DFT results

At the ωB97X-D3(BJ) level, the protolytic elimination of CH₃OH from Nb(CH₃O)₅ + HI to form Nb(CH₃O)₄I in the gas phase shows a reacting Nb-O bond length in reactant 1 of 1.90 angstrom, a Mayer bond order of the reacting Nb-O bond in the first reactant of 0.96, a Hirshfeld charge of Nb in the first reactant of 1.00 e, a length of the hydrogen–iodine bond that reacts in the second reactant of 1.61 angstrom and a Mayer bond order in reactant 2 of the H–I bond involved in the reaction of 0.99.